Simulation summary

With r2SCAN molecular dynamics, we obtain for the recoil ejection of Cl from the surface of initially clean asymmetric-dimer Ge(100)-p(2×2) with HCl added to a coverage of 1.6 × 10¹⁴ cm⁻² (kick along the outward normal to the Cl atom, which has 1 Cl-Ge bond to the surface and is outermost, 1.28 nm² cell at 0 K, one trajectory after a recoil of 4.036 eV) a chlorine height increase Δh at 13.11 fs of 0.58 Å, a chlorine height increase Δh at 24.1 fs of 1.00 Å, a chlorine height increase Δh at 41.7 fs of 1.55 Å, a chlorine height increase Δh at 61.5 fs of 2.03 Å and a chlorine height increase Δh at 85.7 fs of 2.52 Å.

Calculations on the recoil ejection of Cl from the surface of initially clean Mo(100) with 10.1 Cl atoms added per nm² (kick along the outward normal to the Cl atom, which has 2 Cl-Mo bonds to the surface and is outermost, 0.79 nm² cell at 0 K, one trajectory after a recoil of 3.985 eV) with r2SCAN molecular dynamics yield a chlorine height increase Δh at 13.12 fs of 0.58 Å, a chlorine height increase Δh at 24.69 fs of 1.03 Å, a chlorine height increase Δh at 41.26 fs of 1.56 Å, a chlorine height increase Δh at 57.94 fs of 2.00 Å and a chlorine height increase Δh at 81.78 fs of 2.53 Å.

Calculations on the recoil ejection of Cl from the surface of initially bare amorphous InGaZnO4, then modified (added HCl: 6.0 per nm²) (kick along the outward normal to the Cl atom, which has 1 Cl-Zn bond to the surface and lies 0.59 Å below the highest atom, 1.16 nm² cell at 0 K, one trajectory after a recoil of 5.093 eV) with r2SCAN molecular dynamics (remark: a learned potential made the glass) yield a chlorine height increase Δh at 101.8 fs of 3.51 Å.